First-principles data

formula	symmetry	system	method	remark	result
InAl5P4As2	Cm	-	DFT-PBEsol	-	hole mass (harmonic mean over directions) 0.351 m_e; energy of mixing from In3P2As and Al3P2As in the Cm structure 11.57 meV/atom
SnGeS2Se2	Pm	-	r2SCAN+D3(BJ)	doubtful	hole mass (harmonic mean over directions) 0.566 m_e
ScInGaN3	P3m1	-	DFT (LDA)	-	hole mass (harmonic mean over directions) 0.673 m_e
Al3In3Sb2P2As2	Cm	-	DFT-PBEsol	-	hole mass (harmonic mean over directions) 0.174 m_e; energy of mixing from In3Al3P4As2 and In3Al3Sb4As2 in the Cm structure 5.042 meV/atom
Ge2SeTe	P2_1/m	nanosheet, 2 layers	vdW-DF-cx	doubtful: the cells may differ in a second way, such as a distortion that only some of them made, so their differences needn't come from the stated change	hole mass (harmonic mean over directions) 0.091 m_e
BiSbSTe2	R3m	-	PBE+D3(BJ)	-	hole mass (harmonic mean over directions) 0.124 m_e
Sc2GeSiO7	Cm	-	DFT-PBE	doubtful	hole mass (harmonic mean over directions) 3.106 m_e
Zn3CdO4	P-43m	-	WC	-	hole mass (harmonic mean over directions) 0.252 m_e; shear modulus (Hill average) 38.98 GPa; Young's modulus (Hill average) 108.0 GPa; highest zone-centre vibration of the computed cell 532.0 cm⁻¹; energy of mixing from CdO and ZnO in the F-43m structure 23.97 meV/atom; Poisson's ratio (Hill average) 0.386
Bi2Sb2STe2Se3	Pm	-	PBE+D3(BJ)	doubtful: the gap is so narrow that the bands may be inverted	hole mass (harmonic mean over directions) 0.150 m_e
LaLuAl2O6	I-42m	-	DFT-PBE	-	hole mass (harmonic mean over directions) 1.113 m_e; shear modulus (Hill average) 116.8 GPa; Young's modulus (Hill average) 291.4 GPa; highest zone-centre vibration of the computed cell 738.3 cm⁻¹; Poisson's ratio (Hill average) 0.248; longitudinal speed of sound in a polycrystal 6.944 km/s
AgNa3O	Pm-3m	-	BLYP+D3(BJ)	-	hole mass (harmonic mean over directions) 0.327 m_e
orthorhombic GeS	-	nanosheet, 1 layer	GLLB-SC	-	hole mass (harmonic mean over directions) 0.349 m_e
Hg3AsSe3SI	P63mc	sheet, 2 layers	PBEsol+D3(BJ)	-	hole mass (harmonic mean over directions) 0.530 m_e
Zn4CdTe5	R3m	-	DFT (LDA)	-	hole mass (harmonic mean over directions) 0.222 m_e
Ga2AlAs2Sb	P1	-	DFT-PBE	doubtful: the gap is so narrow that the bands may be inverted	hole mass (harmonic mean over directions) 0.065 m_e
AlGaO3	R32	-	RPBE	doubtful	hole mass (harmonic mean over directions) 1.657 m_e
SnCs4GeICl11	Cm	-	DFT (LDA)	-	hole mass (harmonic mean over directions) 1.311 m_e
Sn3Ge5S4Se4	Pm	-	r2SCAN+rVV10	doubtful: differences from other cells or methods may come from unequal k-meshes, smearings or other settings	hole mass (harmonic mean over directions) 0.554 m_e
CsK3F4	Pm-3m	-	DFT-PBEsol	doubtful	hole mass (harmonic mean over directions) 1.298 m_e
ZrSnS4	Imma	-	DFT (LDA)	doubtful: the gap is so narrow that the bands may be inverted	hole mass (harmonic mean over directions) 0.582 m_e
In2Sc3N5	I4/mmm	-	DFT-PBE	doubtful: the gap is so narrow that the bands may be inverted	hole mass (harmonic mean over directions) 0.477 m_e
rhombohedral MoS2	-	nanosheet, 3 layers	r2SCAN+rVV10	-	hole mass (harmonic mean over directions) 0.724 m_e
Sn2Tl3CsCl12	P-4m2	-	DFT-PBEsol	doubtful	hole mass (harmonic mean over directions) 1.611 m_e
Sn2Pb3GeP6	P31m	-	DFT-r2SCAN	-	hole mass (harmonic mean over directions) 0.436 m_e